First-principles data

Q: What does r2SCAN give for K$_2$RbAg$_3$O$_6$ (P2/m, No. 10)?
A: The average distance d$_{avg}$ from Rb to the 10 nearest atoms is 2.916 Å and the average distance d$_{avg}$ from K to the 10 nearest atoms is 2.887 Å.